Compound; System; Method; Remark; Result
gas-phase reaction Mo(NtBu)2(NMe2)2 → Mo(NtBu)2H(NMe2) + MeN=CH2; -; PBE0-D3(BJ); not checked against measurements; "ΔH‡_298K for a single step 190.8 kJ mol⁻¹; one-step activation entropy at 298 K and 1 bar -16 J/(mol K)"
gas-phase reaction HfCp2Cl2 + Si(OH)(CH3)(OSiH3)2 → Hf(OSi(CH3)(OSiH3)2)CpCl2 + CpH; "second reactant: a molecular model of a silanol beside a methyl; surface modeled: a low-k organosilicate"; PBE0-D3(BJ)//ωB97X-D3(BJ); not checked against measurements; ΔH‡ (298 K, singlet path, vs. separated reactants) 35.5 kJ mol⁻¹
the gas-phase reaction MgEt2 → MgHEt + C2H4; -; r2SCAN-D4//PBE0-D3(BJ); not checked against measurements; ΔH‡_298K for a single step 114.6 kJ mol⁻¹
the gas-phase reaction Si(CH3)3(N(CH3)2) + Si(OCH3)(OSiH3)3 → Si(CH3)3(OSi(OSiH3)3) + N(CH3)3; "second reactant: a molecular model of a methoxy group; surface modeled: silica"; PW6B95-D3(BJ)//ωB97X-D3(BJ); not checked against measurements; ΔH‡ (298 K, singlet path, vs. separated reactants) 249.2 kJ mol⁻¹